Computed values

1. substitutional F at the O site in amorphous InGaZnO4, at an O site originally bonded to Ga at 1.93 Å, Zn at 1.95 Å, Ga at 1.97 Å: HSE06 (remark: a learned potential made the glass; not checked against measurements; one site in one model; includes a lasting rearrangement of the glass) transition level below conduction band (+1/-1) -1.00 eV